crystal	symmetry	system	functional	remark	result
MgHf₂C	R3m, rhombohedral	(112̄0) facet, 4.9 Å thick	r2SCAN meta-GGA	-	DOS within ~0.2 eV of EF 0.989 states/eV per atom
YHfCu4	P4/mmm	-	PET-OMAD-S (machine-learned potential)	-	volume per atom 15.7 Å³/atom
Co₃NiAl₃	R3m, rhombohedral	Ru_Co defect (site 1 of 3), 16.7% Ru doping	SOGGA11	-	DOS within ~0.4 eV of EF 1.089 states/eV per atom; spin polarization near the Fermi level -35.83 %; largest single-site spin moment (m_max) 1.169 μ_B
ZrNbNiP	P2₁/m, monoclinic	(010) facet, 5.3 Å thick	HSE06 hybrid DFT	doubtful: it includes the strain energy of another functional's geometry	surface energy γ 2.38 J/m^2
ordered W₀.₅Mo₁.₅N	P4̄m2, tetragonal	neutral Mo_W defect, calculated in a cell of 24 atoms	HSE06 hybrid DFT	-	DOS within ~0.4 eV of EF 0.472 states/eV per atom
ScAl5As5Se	P1	-	GGA-PBEsol	-	ρ_calc 4.715 g/cc; avg. NN distance rNN 2.593 Å; lattice parameter along the a axis 6.484 Å; unit-cell parameter b 6.490 Å; length of lattice vector c 6.492 Å; average distance from Sc to its 6 nearest neighbors 2.721 Å
ordered YIn₁.₅Al₁.₅N₄	P4̄, tetragonal	neutral V_In defect (site 1 of 2), calculated in a cell of 32 atoms	r2SCAN meta-GGA	-	M_tot per cell 1 μ_B; largest single-site spin moment (m_max) 0.391 μ_B
Ti₅Co₆Cu	C2/m, monoclinic	-	r2SCAN meta-GGA	-	DOS within ~0.4 eV of EF 0.845 states/eV per atom
SrAgSbSe₃	P2₁/m, monoclinic	-	r2SCAN meta-GGA	-	hole effective mass (harmonic mean over directions) 1.277 mₑ; VRH shear modulus G 18.16 GPa; aggregate Young's modulus Y (VRH) 47.11 GPa; largest normal-mode wavenumber at the simulation cell's Brillouin-zone center 175.9 cm-1; polycrystalline Poisson's ratio ν (Hill average) 0.297; aggregate compressional wave velocity VP 3.317 km s⁻¹
D019 Ni₃In	-	-	GGA-PBEsol	-	DOS within ~0.4 eV of EF 1.170 states/eV per atom; largest single-site spin moment (m_max) 0.174 μ_B
HgSnBi₂	-	(112̄0)-oriented film, approximately 9 Å thick, {110} in cubic notation	HISS	-	work function 4.50 eV
ordered In₀.₅GaAl₀.₅O₃	C2/c, monoclinic	(001) facet, 7.8 Å thick	DFT-LDA	doubtful: it includes the strain energy of another functional's geometry	surface energy γ 1.53 J/m^2